InGaAs2, recoil event initiated on the gallium sublattice, CuAu-ordered zinc blende, PKA bonded to 4 As, 144-atom supercell, 0 K, recoil ≈3° off [100], 51° from the nearest bond direction, impact parameter 1.9 Å to the As atom 4.5 Å ahead
functional: r²SCAN molecular dynamics
highest kinetic energy reached by any atom except the primary knock-on atom after a recoil of 17.2 eV: 4.0 eV

disilicon dinitride oxide, recoil event initiated on the oxygen sublattice, sinoite-type, c < b < a setting, 2-coordinated by Si, 200-atom cell, T = 0 K, PKA aimed ~3° off a bond axis, towards the bonded neighbour, 3° from the closest bond direction, 84° from c, passing 0.1 Å from the Si atom 1.6 Å ahead
functional: r²SCAN molecular dynamics
highest kinetic energy reached by any atom except the primary knock-on atom after a recoil of 11.9 eV: 7.3 eV
highest kinetic energy reached by any atom except the primary knock-on atom after a recoil of 14.3 eV: 9.0 eV
highest kinetic energy reached by any atom except the primary knock-on atom after a recoil of 17.2 eV: 11.3 eV
highest kinetic energy reached by any atom except the primary knock-on atom after a recoil of 20.6 eV: 13.9 eV
highest kinetic energy reached by any atom except the primary knock-on atom after a recoil of 24.8 eV: 17.2 eV
highest kinetic energy reached by any atom except the primary knock-on atom after a recoil of 29.7 eV: 21.1 eV